Calculated properties

| compound | symmetry | case | theory | remark | result |
|---|---|---|---|---|---|
| HfMn₂Ni₉ | P4/mmm, no. 123 | -0.75% uniaxial strain along [100] | r2SCAN meta-GGA | - | D(E) averaged from about 0.4 eV below to about 0.4 eV above EF 0.591 states/eV per atom; DOS spin polarization near EF -25.73 %; largest local magnetic moment (spin contribution) 3.698 μB; elastic strain energy 0.301 meV/atom; uniaxial normal stress (compression negative) -1.168 GPa |
| Fe₃Rh₄Si | I4/mmm, no. 139 | - | DFT (PBEsol) | doubtful: it relaxed to a cell whose proportions differ from the given one's by over 8% | D(E) averaged from about 0.4 eV below to about 0.4 eV above EF 0.773 states/eV per atom; largest local magnetic moment (spin contribution) 3.021 μB |
| Ba₃FeO₉Sn₂ | P-3m1, no. 164 | - | DFT (PBEsol) | - | D(E) averaged from about 0.4 eV below to about 0.4 eV above EF 0.171 states/eV per atom; DOS spin polarization near EF 8.97 %; largest local magnetic moment (spin contribution) 3.164 μB |
| CaGaPd | P2₁/c, no. 14 | +3% biaxial strain in the (100) plane | HSE06 hybrid DFT | - | D(E) averaged from about 0.4 eV below to about 0.4 eV above EF 0.304 states/eV per atom |
| Bi₄CoP₄Rh₃ | P1, no. 1 | - | r2SCAN meta-GGA | - | D(E) averaged from about 0.4 eV below to about 0.4 eV above EF 0.223 states/eV per atom |
| RhSn₄ | P3₁21, no. 152 | - | HSE06 hybrid DFT | - | D(E) averaged from about 0.4 eV below to about 0.4 eV above EF 0.246 states/eV per atom |
| LaO₄SrV | Cmmm, no. 65 | - | DFT (PBEsol) | - | D(E) averaged from about 0.4 eV below to about 0.4 eV above EF 0.348 states/eV per atom; DOS spin polarization near EF 54.39 %; ω_max(Γ) of the simulation cell 661.8 cm^-1; largest local magnetic moment (spin contribution) 1.355 μB; energy relative to the ordered I4mm structure 4.724 meV/atom |
| TaSeS | R3m | R3m order with 15% unlike pairs | r²SCAN+D3(BJ) | - | D(E) averaged from about 0.4 eV below to about 0.4 eV above EF 0.619 states/eV per atom |
| Al₇Co₅Cu₂ | P4/mmm, no. 123 | - | DFT-LDA | - | D(E) averaged from about 0.4 eV below to about 0.4 eV above EF 0.425 states/eV per atom |
| Ga2SbAs | P-6m2 | on the lattice of Al2SbAs | r2SCAN meta-GGA | - | D(E) averaged from about 0.4 eV below to about 0.4 eV above EF 0.383 states/eV per atom |
| AuGeSb | P2₁3, no. 198 | - | HSE06 hybrid DFT | - | D(E) averaged from about 0.4 eV below to about 0.4 eV above EF 0.247 states/eV per atom |
| ordered In₀.₂₅Al₀.₇₅As | Fmmm, no. 69 | - | DFT (PBEsol) | - | D(E) averaged from about 0.4 eV below to about 0.4 eV above EF 0.426 states/eV per atom |
| NiPt₂Zn | Pmmm, no. 47 | spins alternating (001) planes | r2SCAN meta-GGA | - | D(E) averaged from about 0.4 eV below to about 0.4 eV above EF 0.703 states/eV per atom; largest local magnetic moment (spin contribution) 1.003 μB; relative energy E_rel (FM-initialized state taken as zero) 20.68 meV per Ni atom |
| Cd₃SeTe₅Zn₃ | P2/m, no. 10 | at 4.5 GPa | HSE06 hybrid DFT | - | D(E) averaged from about 0.4 eV below to about 0.4 eV above EF 0.237 states/eV per atom |
| PPbTe₂Y₄ | Imma, no. 74 | - | DFT-LDA | - | D(E) averaged from about 0.4 eV below to about 0.4 eV above EF 0.304 states/eV per atom |
| SSeZr | P-4m2, no. 115 | on the lattice of TiSeS | DFT (PBEsol) | - | D(E) averaged from about 0.4 eV below to about 0.4 eV above EF 0.192 states/eV per atom |